DFT results

We ran rev-vdW-DF2 on Sn2S3 (space group R-3) and found that its density is 4.428 g/cm³, its mean distance to the nearest neighbour is 2.617 Å, its lattice constant a is 6.675 Å, its lattice constant c is 19.45 Å and its mean distance from Sn to its 3 nearest neighbours is 2.665 Å. In the lab, Sn2S3 (ottemannite, Pnma) shows a density of 4.87 g/cm³ (synthetic).